First-principles data

When Sn₄Ir₈Y₃ (space group #186) is calculated with a learned potential, on a structure that the potential relaxed and DFT didn't, the MLIP-relaxed volume (no DFT relaxation) is 18.69 Å3/atom, the energy of formation ΔE_f from a machine-learned interatomic potential at the geometry optimized with that potential rather than DFT is -0.410 eV per atom and the ML-potential decomposition energy (negative if stable, structure relaxed by the potential and not by DFT) is 227 meV atom⁻¹.

When TiSi₁₁N₁₆ (space group #6) is calculated with HSE06 hybrid DFT, the V/N is 10.6 Å3/atom.

We ran r2SCAN meta-GGA on KBa7Ir4Ta4O24 (space group P-43m) and found that its calculated bandgap is 0.00 eV.

We ran r2SCAN meta-GGA on Al₉Co₂La (space group #141) and found that its V/N is 15.9 Å3/atom.

We ran r2SCAN meta-GGA on TiMgTeO₆ (space group #102) and found that its net magnetization is 0.00 μB per atom.

We ran r2SCAN meta-GGA on Ta4AlSiB4 (space group P2/c) and found that its formation energy is -0.68 eV per atom.

When Sr3Lu4O9 (space group R3) is calculated with r2SCAN meta-GGA, the shear modulus G is 57 GPa and the E-modulus is 148 GPa.

When CaCu5-type Cu₅Sr is calculated with r2SCAN meta-GGA, the net magnetization is 0.00 μB per atom.